Calculated properties

binary-encounter-Bethe (BEB) theory on G0W0 levels//ωB97X-D3(BJ) run on gaseous B(NCO)3, name: tris(isocyanato)borane (remark: this method missed its lab check) finished: peak total electron-impact ionization cross section = 14.8 Å²